First-principles data

An O atom (bonded to 3 In; 3.05 Å from the defect) at an O vacancy (charge +2; the missing O was bonded to 3 In; nearest metals In at 2.2 Å, In at 2.3 Å, In at 2.6 Å, Ga at 3.3 Å and Zn at 3.7 Å) in low-density a-InGaZnO4 model with ρ = 4.75 g·cm⁻³ was studied in r2SCAN meta-GGA (remark: such values missed their lab check; a learned potential made the glass; includes a lasting rearrangement of the glass), where its electric quadrupole coupling constant C_Q of the O-17 nucleus equals 5.54 MHz and its quadrupole asymmetry parameter η equals 0.07.